DFT results

According to r2SCAN, substitutional Pt on the P site (site 1 of 2) in CdP2 [Pna2_1] (1 in 32) has an a-axis lattice constant of 9.922 Å, a unit-cell parameter b of 5.415 Å, a c of 5.246 Å, a ⟨dNN⟩ (dopant site, 2-fold coordination) of 2.249 Å and a change in cell volume per atom of 0.417 %.

According to rVV10, Sb2S2Se [C2/m] has an a-axis lattice constant of 14.84 Å, a unit-cell parameter b of 3.922 Å and a c of 9.293 Å.

At the r2SCAN level, V6CrRu5 [Immm] shows an a-axis lattice constant of 4.190 Å, a unit-cell parameter b of 5.955 Å, a c of 12.61 Å, a density of 9.112 g/cc, an average distance from each atom to its closest neighbor of 2.529 Å and an average distance from Ru to its 8 nearest neighbors of 2.586 Å.

At the r2SCAN level, substitutional Sn on the Si site (site 3 of 3) in Pd4GeSi3 [Pm] (1 in 12) shows an a-axis lattice constant of 5.719 Å, a unit-cell parameter b of 3.470 Å, a c of 6.210 Å, a ⟨dNN⟩ (dopant site, 8-fold coordination) of 2.741 Å and a change in cell volume per atom of 1.964 %.

At the r2SCAN level, substitutional Ti on the Ta site (next to 7 Al, 5 Cu, 1 Ta and 3 W) in Ta3WCu4Al4 [Cm] (1 in 9) shows an a-axis lattice constant of 8.463 Å, a unit-cell parameter b of 5.004 Å, a c of 7.982 Å, a ⟨dNN⟩ (dopant site, 16-fold coordination) of 2.920 Å and a change in cell volume per atom of -0.018 %.

According to r²SCAN+D3(BJ), In substituting for Sn (site 1 of 4) in Sn2SSe3 [P3m1] (1 in 12) has an a-axis lattice constant of 3.782 Å, a c of 24.48 Å, a ⟨dNN⟩ (dopant site, 6-fold coordination) of 2.700 Å and a change in cell volume per atom of -0.672 %.

According to r2SCAN, As substituting for Sb (next to 2 Sb and 4 Sn) in SnSb3 [Pmm2] (1 in 24) (remark: doubtful: the cells may differ in a second way, such as a distortion that only some of them made, so their differences needn't come from the stated change) has an a-axis lattice constant of 4.290 Å, a unit-cell parameter b of 6.079 Å, a c of 4.600 Å, a ⟨dNN⟩ (dopant site, 6-fold coordination) of 3.045 Å and a change in cell volume per atom of 1.362 %.

According to r2SCAN, substitutional Sb on the Sn site in SrMg2SnSi [I4mm] (1 in 5) has an a-axis lattice constant of 4.616 Å, a c of 11.90 Å, a ⟨dNN⟩ (dopant site, 5-fold coordination) of 2.895 Å and a change in cell volume per atom of 0.243 %.

According to r2SCAN, Ru2CoCu2Al5 [P4mm] has an a-axis lattice constant of 2.967 Å and a c of 14.54 Å.

At the HSE06 level, substitutional Zn on the Mo site (site 2 of 2) in β-MgMoO4 (1 in 4) shows an a-axis lattice constant of 10.06 Å, a unit-cell parameter b of 9.616 Å, a c of 7.025 Å, a ⟨dNN⟩ (dopant site, 4-fold coordination) of 1.953 Å and a change in cell volume per atom of 0.950 %.

At the r2SCAN level, substitutional N on the O site in pyrite-type CdO2 (1 in 16) shows an a-axis lattice constant of 5.333 Å, a mean dopant–nearest-neighbour distance of 1.392 Å and a change in cell volume per atom of 0.084 %.

At the r2SCAN level, substitutional Ga on the Ge site in Ba3NiGe2O8 [P-3m1] (1 in 4) shows an a-axis lattice constant of 5.696 Å, a c of 7.375 Å, a ⟨dNN⟩ (dopant site, 4-fold coordination) of 1.839 Å and a change in cell volume per atom of -0.187 %.

At the HSE06 level, Rb2SiS3 [C2/m] shows an a-axis lattice constant of 13.49 Å, a unit-cell parameter b of 6.926 Å, a c of 9.740 Å and an angle between the a and c axes of the conventional cell of 125.8 deg.

At the r2SCAN level, Nb7Mo5 [Cmmm] shows an a-axis lattice constant of 6.483 Å, a unit-cell parameter b of 19.43 Å and a c of 3.221 Å.

At the r2SCAN level, substitutional Mo on the Ti site in LT-TiPtGe (1 in 8) shows an a-axis lattice constant of 5.957 Å, a ⟨dNN⟩ (dopant site, 4-fold coordination) of 2.591 Å and a change in cell volume per atom of 0.498 %.

According to r2SCAN, ZrTiTa2Si8 [Pmm2] has an a-axis lattice constant of 3.570 Å, a unit-cell parameter b of 3.596 Å and a c of 14.13 Å.

According to HSE06, As substituting for Ge in Zr3GeO8 [I-42m] (1 in 4) has an a-axis lattice constant of 5.012 Å, a c of 10.46 Å, a ⟨dNN⟩ (dopant site, 4-fold coordination) of 1.848 Å and a change in cell volume per atom of 0.546 %.

At the PBEsol level, Mn2AlCoC4 [C2] shows an a-axis lattice constant of 6.160 Å, a unit-cell parameter b of 8.575 Å, a c of 4.354 Å, a density of 4.977 g/cc, an average distance from each atom to its closest neighbor of 1.853 Å and an average distance from Al to its 4 nearest neighbors of 2.013 Å.

At the r2SCAN level, Zn substituting for Pd (next to 1 In, 6 Pd and 7 Ti) in Ti2Pd3In [P-3m1] (1 in 18) shows an a-axis lattice constant of 4.498 Å, a c of 11.16 Å, a ⟨dNN⟩ (dopant site, 14-fold coordination) of 2.864 Å and a change in cell volume per atom of -0.026 %.

At the r²SCAN+D3(BJ) level, substitutional I on the Se site (site 5 of 6) in TaW3S2Se6 [Pm] (1 in 12) shows an a-axis lattice constant of 5.745 Å, a unit-cell parameter b of 3.315 Å, a c of 12.74 Å, a ⟨dNN⟩ (dopant site, 3-fold coordination) of 2.758 Å and a change in cell volume per atom of 0.294 %.

According to r2SCAN, substitutional Ca on the Mg site in MgSc2In [Fm-3m] (1 in 8) has an a-axis lattice constant of 7.138 Å, a ⟨dNN⟩ (dopant site, 8-fold coordination) of 3.194 Å and a change in cell volume per atom of 1.782 %.

At the PBEsol level, WMn4Al [F-43m] shows an a-axis lattice constant of 6.572 Å.

At the r2SCAN level, substitutional W on the Ca site in infinite-layer CaCuO2 (12.5% W) shows an a-axis lattice constant of 3.861 Å, a c of 3.101 Å, a ⟨dNN⟩ (dopant site, 8-fold coordination) of 2.154 Å and a change in cell volume per atom of -0.566 %.

At the r2SCAN level, BaAlGeF [P4/nmm] shows an a-axis lattice constant of 4.234 Å and a c of 9.859 Å.